Q: What does r2SCAN molecular dynamics give for the recoil ejection of AlF2 from the surface of fluorinated alpha-Al$_2$O$_3$ (0001) bearing 5.1 on-top F/nm² and 5.1 bridge-bonded F/nm² (E$_{kick}$ = 14.82 eV away from the surface along its normal, on AlF$_2$ as a whole incl. bridging ligands, single run, 2 Al-O and 2 F-Al anchoring bonds, Al 1.61 Å below the topmost atom, 1.37 nm² cell, 0 K)?
A: The force pulling the AlF2 back (at 91.7 fs) is 0.49 eV/Å.